First-principles data

| compound | space group | functional | remark | energy of mixing ΔE_mix (reference states: MoPt₂Se₅Te and MoPt₂S₅Te, both in space group Cm) [meV atom⁻¹] |
|---|---|---|---|---|
| triclinic MoPt₂SeS₄Te | P1, No. 1 | MS-B86bl | doubtful: it includes the strain energy of another functional's geometry | -2.321 |